DFT results

V7Tc7Ni3Al4B14(113) in Amm2 (no spin) was studied in GGA-PBEsol, where its surface formation energy equals 2.63 J/m². Within SCAN, vanadium dioxyfluoride in P1 is found to have an E_f of -2.65 eV per atom. Within derived from the RPA on the volume (on r2SCAN's orbitals), Pd3AgH4 in Fm-3m is found to have a density (RPA) of 9.28 g/cm³. Within r2SCAN+U, YNiBO4 in P2_1/m is found to have a net magnetic moment μ of 0.00 μ_B/atom.